DFT results

Calculations on a sheet of MgI2 (R-3m) (2 layers) with HISS yield a calculated smallest direct gap of 5.461 eV and a reciprocal of the direction-averaged inverse hole effective mass of 0.648 m₀.

Calculations on the (100) surface plane of Cd3Zn2SeTe4 (#119) (4.4 Å film) with GGA-PBEsol yield a calculated smallest direct gap of 1.578 eV.

Calculations on the (010) surface plane of Ga3AlBAs5 (#8) (7.7 Å film) with GGA-PBEsol yield a calculated smallest direct gap of 0.836 eV.

Calculations on LiCdI3 (#12) with HSE06+D3 yield a calculated smallest direct gap of 3.626 eV.

With GGA-PBEsol, we obtain for the (11-20) surface of Cd2Hg2STe3 (R3m) (11.2 Å film) a calculated smallest direct gap of 0.640 eV.

With r²SCAN, we obtain for the (101) surface plane of Tl2SeCl2Br4 (#87) (17.4 Å film) a calculated smallest direct gap of 2.195 eV.

With GGA-PBEsol, we obtain for the (010) surface plane of SrMg2O3 (#71) (8.3 Å film) a calculated smallest direct gap of 2.696 eV.

Calculations on the (010) surface plane of MgLa2ZrO6 (#14) (11.5 Å film) with HISS+SOC yield a calculated smallest direct gap of 5.464 eV.

With GGA-PBEsol, we obtain for the (100) surface of Be2Zn3SSe4 (I-4m2) (3.8 Å film) a calculated smallest direct gap of 2.587 eV.

With HSE12s+SOC, we obtain for the (100) surface of Ga5P4Sb (I-4) (13.2 Å film) a calculated smallest direct gap of 1.657 eV.

Calculations on the (001) surface of Ca2MgO3 (Immm) (14.6 Å film) with GW (G0W0@PBEsol) (remark: doubtful) yield a calculated smallest direct gap of 3.695 eV.

Calculations on SrCa2Te3 (#164) with HSE12s+SOC yield a calculated smallest direct gap of 3.141 eV and a reciprocal of the direction-averaged inverse hole effective mass of 0.311 m₀.

Calculations on the (010) surface plane of Ga2Al3PAs4 (#44) (8.0 Å film) with HSE yield a calculated smallest direct gap of 2.240 eV.

Calculations on CdBiS2Cl (#12) with HSE yield a calculated smallest direct gap of 2.611 eV.

Calculations on the (110) surface plane of LiScAuAl (#216) (4.5 Å film) with N12-SX yield a calculated smallest direct gap of 0.230 eV.

With HSE, we obtain for the (10-10) surface plane of MgCd2S3 (#164) (6.5 Å film) a calculated smallest direct gap of 1.679 eV.

Calculations on BaMg2P2O8 (#147) with HSE yield a calculated smallest direct gap of 6.649 eV.

Calculations on MgPb2S2Se (#164) with HSE yield a calculated smallest direct gap of 1.324 eV and a reciprocal of the direction-averaged inverse hole effective mass of 0.248 m₀.

Calculations on the (100) surface of AgHg2AlS4 (I-42m) (5.8 Å film) with HISS yield a calculated smallest direct gap of 3.661 eV.

Calculations on CdZn2Se3 (P3m1) with PBE0@PBE yield a calculated smallest direct gap of 2.404 eV.

With MS2, we obtain for the (100) surface plane of PbCd4Te5 (#44) (9.2 Å film) a calculated smallest direct gap of 1.477 eV.

With HSE, we obtain for the (11-20) surface plane of CdHgS2 (#156) (10.4 Å film) a calculated smallest direct gap of 2.087 eV.

With HSEsol, we obtain for a (11-20) slab of ScInS2 (about 7 Å thick (on the ordered crystal's own axes), with Te for the outermost S) a calculated smallest direct gap of 1.424 eV.

With r²SCAN, we obtain for cotunnite (lead dichloride) a calculated smallest direct gap of 3.680 eV. Experimentally, PbCl2 (Pnma) has a band gap of 4.86 eV (orthorhombic, 5 K, from n=1 and n=2 excitons, assumed hydrogenic, exciton series).

With HSE, we obtain for the (100) surface plane of BiAlO3 (#62) (5.4 Å film) a calculated smallest direct gap of 4.315 eV.

Calculations on CaLaAgSe3 (P21/m) with N12-SX yield a calculated smallest direct gap of 1.575 eV.

Calculations on Ga2AlP2Sb (#8) with TASK yield a calculated smallest direct gap of 1.665 eV.

Calculations on the (110) surface of Hg2SSe (I-42d) (6.4 Å film) with HISS yield a calculated smallest direct gap of 1.836 eV.

Calculations on an atomically thin sheet of Li2TeCl6 (#162) (3 layers) with HISS+SOC yield a calculated smallest direct gap of 3.640 eV and a reciprocal of the direction-averaged inverse hole effective mass of 8.925 m₀.

With HSE, we obtain for the (10-11) surface plane of RaCd2Sb2 (#164) (11.1 Å film) a calculated smallest direct gap of 1.245 eV.

With HISS, we obtain for the (11-20) surface of In3AlO6 (P-6m2) (5.1 Å film) a calculated smallest direct gap of 3.417 eV.

With r2SCAN+rVV10, we obtain for an atomically thin sheet of mercury(II) bromide (#164) (2 layers) a calculated smallest direct gap of 2.269 eV. In the lab, bulk HgBr2 (Cmc21) shows a band gap of 3.5 eV (end member of Hg(Br,I)2 series).